formula & symmetry & system & method & remark & result \\
\hline
RuGeSi & P4/nmm & - & r²SCAN & - & formation energy from the elements -0.3 eV atom⁻¹ \\
(001)-oriented iron(II) niobate surface & C2/m & 17.9 Å film & PBEsol & - & largest atomic spin magnetic moment 3.327 Bohr magnetons \\
Na2CoSnO4 & P2/m & Pb substituting for Sn, 1 in 4 & evGW0@r2SCAN & - & calculated largest gap near EF 1.421 eV; calculated energy gap between occupied and unoccupied states 1.421 eV \\
hexagonal gadolinium indate & - & - & r²SCAN & - & largest atomic spin magnetic moment 6.930 Bohr magnetons \\
ZrSnS4 & P21/m & 2D form, 1 layer & HISS & - & calculated Eg^dir 2.730 eV \\
YIn7 & Fm-3m & point defect O_i^0, 32-atom cell, Y-rich & r²SCAN & - & defect formation energy -2.8 eV \\
In2Ga6P7As & Cm & - & HSE06 & - & calculated largest gap near EF 1.820 eV; calculated energy gap between occupied and unoccupied states 1.820 eV \\
Sc4MoAl3 & I4/mmm & point defect V_Sc^0, 32-atom cell & rVV10 & - & N(E) within ~0.4 eV of EF 0.782 states/eV per atom \\
SrCuNiF6 & C2 & - & MACE-MPA-0 (machine-learned potential) & - & minimum optical phonon frequency ω_min at the Γ point (imaginary modes negative) 91.88 cm⁻¹ \\
SrAg2Al3 & P6/mmm & Cu substituting for Ag, 1 in 12 & PET-OMat-S (machine-learned potential) & - & substitution energy E_sub 0.0 eV \\
HfPd6Zn5 & Cmmm & point defect Zn_Pd^0 (next to 2 Hf, 4 Pd and 6 Zn), 36-atom cell & r²SCAN & - & avg. 1NN radial relaxation around the defect (+ outward, − inward) -0.004 Å; largest atomic shift in the host crystal 0.057 Å \\
KMnSbI6 & P312 & - & PBEsol & without LO-TO splitting & highest optical phonon frequency at Γ 164 cm⁻¹ \\